First-principles data

orthorhombic ILaSe (#59) | r²SCAN | bulk modulus K: 11 GPa